Simulation summary

When monolayer PtSe2 supported by a polar CuBiP2Se6 monolayer (√3×√3 on 1×1 cells, rotated by 30°, the polar layer strained to fit, the polar layer's dipole towards PtSe2, which lies on its side with the Cu) is calculated with r2SCAN+rVV10 (remark: not checked against measurements), the energy per unit area required to separate the layers is 18.36 meV/Å², the interlayer spacing d (between the facing atomic planes) is 3.160 Å, the electrostatic potential offset of the upper vacuum from the lower vacuum is 0.107 V and the number of electrons transferred per unit area from the polar layer to PtSe2 is 6.25 ×10¹² cm⁻². When the reaction Sc(acac)3* → Sc(acac)2* + acac* on Al/Sc-terminated Al3Sc(111) precovered with 2.5 CH3CH(CH2)CH3 per nm² (2.03 nm² cell, acac: acetylacetonate) is calculated with harmonic transition-state theory on r2SCAN+rVV10//rev-vdW-DF2 (remark: the same calculation in rev-vdW-DF2 missed its lab check on clean surfaces' barriers; the layer rearranges into a higher form than its reference, and a lower one may exist; no saddle, and the path may rise further; may be too fast, as any rise to the separated fragments isn't counted), the base-10 logarithm of the forward reaction rate constant in s⁻¹ at 200 °C is -9.3, the base-10 logarithm of the forward reaction rate constant in s⁻¹ at 300 °C is -5.3, the base-10 logarithm of the forward reaction rate constant in s⁻¹ at 400 °C is -2.5 and the log₁₀ of the reaction probability per gas-surface collision at 300 °C, without blocking by the layer is -6.5.